formula, space group, theory, "E_mix (ref. KHCl₂ and NaHCl₂, both R3̄m) [meV atom⁻¹]"
K₂NaH₃Cl₆, C2/m, GGA-PBEsol, 2.667